compound	space group	method	theoretical Eg^dir [eV]	bandgap calculated with spin–orbit coupling (SOC) [eV]
Sb3AsS4Br3Cl	P1	HSE06	2.57	2.31